{"formula": "an isolated pair of neutral Ca and Kr atoms", "case": "lowest electronic state found, classical scattering by the repulsive part of the potential, by centre-of-mass energy", "xc": "scalar-relativistic MP2", "remark": "not checked against measurements; less sure, as one determinant describes the pair poorly", "elastic momentum-transfer cross section Qm at 100 eV [Å²]": 4.51, "elastic momentum-transfer cross section Qm at 300 eV [Å²]": 2.55, "elastic momentum-transfer cross section Qm at 1000 eV [Å²]": 1.22}
{"formula": "isolated F⁰–Cl⁰ atom pair", "case": "collision treated classically, repulsive wall only, lowest state found, as a function of relative translational energy", "xc": "scalar-relativistic r²SCAN", "remark": "not checked against measurements", "elastic momentum-transfer cross section Qm at 100 eV [Å²]": 2.07, "elastic momentum-transfer cross section Qm at 300 eV [Å²]": 1.24, "elastic momentum-transfer cross section Qm at 1000 eV [Å²]": 0.551, "elastic momentum-transfer cross section Qm at 3000 eV [Å²]": 0.219}
{"formula": "isolated Ge⁰–Lu⁰ atom pair", "case": "collision treated classically, repulsive wall only, lowest state found, as a function of relative translational energy", "xc": "scalar-relativistic Hartree-Fock", "remark": "not checked against measurements", "elastic momentum-transfer cross section Qm at 100 eV [Å²]": 4.61, "elastic momentum-transfer cross section Qm at 300 eV [Å²]": 2.91, "elastic momentum-transfer cross section Qm at 1000 eV [Å²]": 1.64, "elastic momentum-transfer cross section Qm at 3000 eV [Å²]": 0.921}
{"formula": "an isolated pair of neutral Br and Rb atoms", "case": "lowest electronic state found, classical scattering by the repulsive part of the potential, by centre-of-mass energy", "xc": "scalar-relativistic LDA", "remark": "not checked against measurements", "elastic momentum-transfer cross section Qm at 100 eV [Å²]": 4.85, "elastic momentum-transfer cross section Qm at 300 eV [Å²]": 2.88, "elastic momentum-transfer cross section Qm at 1000 eV [Å²]": 1.49, "elastic momentum-transfer cross section Qm at 3000 eV [Å²]": 0.785}
{"formula": "an isolated pair of neutral O and As atoms", "case": "lowest electronic state found, classical scattering by the repulsive part of the potential, by centre-of-mass energy", "xc": "scalar-relativistic r²SCAN", "remark": "not checked against measurements", "elastic momentum-transfer cross section Qm at 100 eV [Å²]": 2.46, "elastic momentum-transfer cross section Qm at 300 eV [Å²]": 1.46, "elastic momentum-transfer cross section Qm at 1000 eV [Å²]": 0.679, "elastic momentum-transfer cross section Qm at 3000 eV [Å²]": 0.304}
{"formula": "isolated Sr⁰–Bi⁰ atom pair", "case": "collision treated classically, repulsive wall only, lowest state found, as a function of relative translational energy", "xc": "scalar-relativistic LDA", "remark": "not checked against measurements", "elastic momentum-transfer cross section Qm at 100 eV [Å²]": 5.89, "elastic momentum-transfer cross section Qm at 300 eV [Å²]": 3.68, "elastic momentum-transfer cross section Qm at 1000 eV [Å²]": 2.06, "elastic momentum-transfer cross section Qm at 3000 eV [Å²]": 1.13}
{"formula": "isolated Cl⁰–Ag⁰ atom pair", "case": "collision treated classically, repulsive wall only, lowest state found, as a function of relative translational energy", "xc": "scalar-relativistic r²SCAN", "remark": "not checked against measurements", "elastic momentum-transfer cross section Qm at 100 eV [Å²]": 3.82, "elastic momentum-transfer cross section Qm at 300 eV [Å²]": 2.38, "elastic momentum-transfer cross section Qm at 1000 eV [Å²]": 1.29, "elastic momentum-transfer cross section Qm at 3000 eV [Å²]": 0.627}
{"formula": "isolated Be⁰–F⁰ atom pair", "case": "collision treated classically, repulsive wall only, lowest state found, as a function of relative translational energy", "xc": "scalar-relativistic CCSD(T)", "remark": "not checked against measurements", "elastic momentum-transfer cross section Qm at 100 eV [Å²]": 1.16, "elastic momentum-transfer cross section Qm at 300 eV [Å²]": 0.529, "elastic momentum-transfer cross section Qm at 1000 eV [Å²]": 0.177, "elastic momentum-transfer cross section Qm at 3000 eV [Å²]": 0.0559}